{"compound": "TlPuSbO6", "space_group": "Cm", "method": "r2SCAN meta-GGA", "total spin magnetic moment with spin-orbit coupling [μB per formula unit]": 1.89}
{"compound": "Tl2BaIrO6", "space_group": "No. 31", "method": "r2SCAN meta-GGA", "total spin magnetic moment with spin-orbit coupling [μB per formula unit]": 0.97}
{"compound": "Tl2InPu3O12", "space_group": "C2", "method": "r2SCAN meta-GGA", "total spin magnetic moment with spin-orbit coupling [μB per formula unit]": 2.79}
{"compound": "LiAg2PbF8", "space_group": "No. 1", "method": "r2SCAN meta-GGA", "total spin magnetic moment with spin-orbit coupling [μB per formula unit]": 0.97}
{"compound": "Ba2PtGa", "space_group": "No. 160", "method": "r2SCAN+rVV10", "total spin magnetic moment with spin-orbit coupling [μB per formula unit]": 0.68}